DFT (r2SCAN) run on Ir3Si2 in P-3m1, (11-20) surface plane, 6.0 Å thin film finished: calculated energy gap = 0.0 eV